Compound, Symmetry, Functional, Result
La2NiGa7, "P4mm, tetragonal", r²SCAN, Im ε_inter at ħω = 0.5 eV 109; Im ε_inter at ħω = 0.75 eV 67; Im ε_inter at ħω = 1 eV 42; Im ε_inter at ħω = 1.25 eV 34; Im ε_inter at ħω = 1.5 eV 32; Im ε_inter at ħω = 2 eV 26
LaMg6Ge2, P4/mmm, r²SCAN, Im ε_inter at ħω = 0.5 eV 65; Im ε_inter at ħω = 0.75 eV 60; Im ε_inter at ħω = 1 eV 50; Im ε_inter at ħω = 1.25 eV 38; Im ε_inter at ħω = 1.5 eV 33; Im ε_inter at ħω = 2 eV 29
LaSc4Ga5, P4/mmm, r²SCAN, Im ε_inter at ħω = 3 eV 15; Im ε_inter at ħω = 5 eV 8.2
PdCu3Zn4, "I4/mmm, tetragonal", r²SCAN, Im ε_inter at ħω = 3 eV 8.7; Im ε_inter at ħω = 5 eV 6.2
BiScS2, "P2/c, monoclinic", r2SCAN+rVV10, Im ε_inter at ħω = 3 eV 11; Im ε_inter at ħω = 5 eV 6.8
LaScZn10, Pmmm, r²SCAN, Im ε_inter at ħω = 3 eV 15; Im ε_inter at ħω = 5 eV 7.3
Rb2NaCdF6, Fm-3m, r²SCAN, Im ε_inter at ħω = 3 eV 0.00; Im ε_inter at ħω = 5 eV 0.00
CsPd2Bi, Pmmn, r2SCAN+rVV10, Im ε_inter at ħω = 3 eV 7.0; Im ε_inter at ħω = 5 eV 4.8
BaSrMgSn, F-43m, r²SCAN, Im ε_inter at ħω = 3 eV 6.5; Im ε_inter at ħω = 5 eV 3.7
Cu3Zn, "Imm2, orthorhombic", r²SCAN, Im ε_inter at ħω = 3 eV 5.9; Im ε_inter at ħω = 5 eV 6.6
La2ZnAs4, "I-4m2, tetragonal", r²SCAN, Im ε_inter at ħω = 3 eV 13; Im ε_inter at ħω = 5 eV 8.9
Ti10PdSb5, "I422, tetragonal", r²SCAN, Im ε_inter at ħω = 0.5 eV 74; Im ε_inter at ħω = 0.75 eV 55; Im ε_inter at ħω = 1 eV 40; Im ε_inter at ħω = 1.25 eV 31; Im ε_inter at ħω = 1.5 eV 21; Im ε_inter at ħω = 2 eV 13
BaInSn, P-6m2, r²SCAN, Im ε_inter at ħω = 0.5 eV 0.55; Im ε_inter at ħω = 0.75 eV 14; Im ε_inter at ħω = 1 eV 17; Im ε_inter at ħω = 1.25 eV 12; Im ε_inter at ħω = 1.5 eV 13; Im ε_inter at ħω = 2 eV 19
SrNiAl3, "Pnma, orthorhombic", r²SCAN, Im ε_inter at ħω = 0.5 eV 58; Im ε_inter at ħω = 0.75 eV 50; Im ε_inter at ħω = 1 eV 35; Im ε_inter at ħω = 1.25 eV 23; Im ε_inter at ħω = 1.5 eV 20; Im ε_inter at ħω = 2 eV 20
ScZr2Bi, "Cmcm, orthorhombic", r²SCAN, Im ε_inter at ħω = 0.5 eV 40; Im ε_inter at ħω = 0.75 eV 38; Im ε_inter at ħω = 1 eV 28; Im ε_inter at ħω = 1.25 eV 23; Im ε_inter at ħω = 1.5 eV 20; Im ε_inter at ħω = 2 eV 15
Ba2Pd2Sn, "C2/c, monoclinic", r²SCAN, Im ε_inter at ħω = 3 eV 8.0; Im ε_inter at ħω = 5 eV 5.5
Sc4PtGe3, "Pmm2, orthorhombic", r²SCAN, Im ε_inter at ħω = 0.5 eV 45; Im ε_inter at ħω = 0.75 eV 42; Im ε_inter at ħω = 1 eV 35; Im ε_inter at ħω = 1.25 eV 25; Im ε_inter at ħω = 1.5 eV 22; Im ε_inter at ħω = 2 eV 17
Ni20AlB14, "Fm-3m, cubic", r²SCAN, Im ε_inter at ħω = 0.5 eV 100; Im ε_inter at ħω = 0.75 eV 65; Im ε_inter at ħω = 1 eV 42; Im ε_inter at ħω = 1.25 eV 27; Im ε_inter at ħω = 1.5 eV 21; Im ε_inter at ħω = 2 eV 15
Ba2In7Sn, P-4m2, r²SCAN, Im ε_inter at ħω = 3 eV 14; Im ε_inter at ħω = 5 eV 4.0
AsTe2, "P-3m1, trigonal", r2SCAN+rVV10, Im ε_inter at ħω = 3 eV 3.9; Im ε_inter at ħω = 5 eV 1.2
Er3Ni6Ga2, "Im-3m, cubic", r²SCAN, Im ε_inter at ħω = 0.5 eV 91; Im ε_inter at ħω = 0.75 eV 67; Im ε_inter at ħω = 1 eV 35; Im ε_inter at ħω = 1.25 eV 26; Im ε_inter at ħω = 1.5 eV 27; Im ε_inter at ħω = 2 eV 26
Ba5In4, "C2/m, monoclinic", r²SCAN, Im ε_inter at ħω = 3 eV 9.0; Im ε_inter at ħω = 5 eV 3.5
V15Rh, Pm-3m, r²SCAN, Im ε_inter at ħω = 0.5 eV 62; Im ε_inter at ħω = 0.75 eV 28; Im ε_inter at ħω = 1 eV 29; Im ε_inter at ħω = 1.25 eV 26; Im ε_inter at ħω = 1.5 eV 26; Im ε_inter at ħω = 2 eV 23
Y2Ir4InSn3, "P-4m2, tetragonal", r²SCAN, Im ε_inter at ħω = 0.5 eV 58; Im ε_inter at ħω = 0.75 eV 39; Im ε_inter at ħω = 1 eV 26; Im ε_inter at ħω = 1.25 eV 22; Im ε_inter at ħω = 1.5 eV 18; Im ε_inter at ħω = 2 eV 16